Compound; Functional; Remark; Thermochemical threshold at 0 K [eV]
H atom elimination from Hf(O)H2 upon gas-phase electron capture to leave the Hf(O)H⁻ anion; PBE0-D3(BJ)//ωB97X-D3(BJ); not checked against measurements; 1.53